First-principles data

At the r2SCAN meta-GGA level, Ti3Zn2Ga [Cmmm, #65] shows an average volume of titanium atoms by Bader partitioning of 12.1 Å^3, an average volume of zinc atoms by Bader partitioning of 18.2 Å^3 and an average volume of gallium atoms by Bader partitioning of 20.2 Å^3.

At the r2SCAN meta-GGA level, Zr3Mn2Al6 [Pmmn, #59] shows an average volume of zirconium atoms by Bader partitioning of 16.5 Å^3, an average volume of manganese atoms by Bader partitioning of 17.4 Å^3 and an average volume of aluminum atoms by Bader partitioning of 17.7 Å^3.

At the r2SCAN+rVV10 level, Ca2NiRh [R3m, #160] shows an average volume of calcium atoms by Bader partitioning of 24.7 Å^3, an average volume of nickel atoms by Bader partitioning of 22.6 Å^3 and an average volume of rhodium atoms by Bader partitioning of 33.5 Å^3.

According to r2SCAN meta-GGA, Sr2AuIn7 [P-4m2, #115] has an average volume of strontium atoms by Bader partitioning of 22.1 Å^3, an average volume of gold atoms by Bader partitioning of 30.5 Å^3 and an average volume of indium atoms by Bader partitioning of 29.0 Å^3.

At the r2SCAN meta-GGA level, BaBi(CO3)2 [C2/c, #15] shows an average volume of barium atoms by Bader partitioning of 22.9 Å^3, an average volume of bismuth atoms by Bader partitioning of 26.0 Å^3, an average volume of carbon atoms by Bader partitioning of 3.2 Å^3 and an average volume of oxygen atoms by Bader partitioning of 15.6 Å^3.

According to r2SCAN meta-GGA, Hf3Al3C5 [P63/mmc, #194] has an average volume of hafnium atoms by Bader partitioning of 11.3 Å^3, an average volume of aluminum atoms by Bader partitioning of 4.1 Å^3 and an average volume of carbon atoms by Bader partitioning of 16.8 Å^3.

At the r2SCAN meta-GGA level, SrCaPdSi3 [Fmmm, #69] shows an average volume of strontium atoms by Bader partitioning of 18.5 Å^3, an average volume of calcium atoms by Bader partitioning of 14.5 Å^3, an average volume of palladium atoms by Bader partitioning of 27.0 Å^3 and an average volume of silicon atoms by Bader partitioning of 24.1 Å^3.

At the r2SCAN+rVV10 level, RbAu2SbSe4 [I222, #23] shows an average volume of rubidium atoms by Bader partitioning of 28.8 Å^3, an average volume of gold atoms by Bader partitioning of 28.5 Å^3, an average volume of antimony atoms by Bader partitioning of 21.9 Å^3 and an average volume of selenium atoms by Bader partitioning of 33.4 Å^3.

At the r2SCAN meta-GGA level, La3PtGa3 [C2/m, #12] shows an average volume of lanthanum atoms by Bader partitioning of 25.1 Å^3, an average volume of platinum atoms by Bader partitioning of 27.5 Å^3 and an average volume of gallium atoms by Bader partitioning of 25.1 Å^3.

At the r2SCAN meta-GGA level, Sc6C2PSe3 [C2/m] shows an average volume of scandium atoms by Bader partitioning of 10.4 Å^3, an average volume of carbon atoms by Bader partitioning of 19.6 Å^3, an average volume of phosphorus atoms by Bader partitioning of 25.7 Å^3 and an average volume of selenium atoms by Bader partitioning of 27.4 Å^3.

According to r2SCAN meta-GGA, rhodium(IV) fluoride [Fdd2, #43] has an average volume of rhodium atoms by Bader partitioning of 10.6 Å^3 and an average volume of fluorine atoms by Bader partitioning of 13.0 Å^3.

At the r2SCAN meta-GGA level, Sr2Pt3CuAl4 [P-4m2, #115] shows an average volume of strontium atoms by Bader partitioning of 17.8 Å^3, an average volume of platinum atoms by Bader partitioning of 35.0 Å^3, an average volume of copper atoms by Bader partitioning of 20.4 Å^3 and an average volume of aluminum atoms by Bader partitioning of 8.8 Å^3.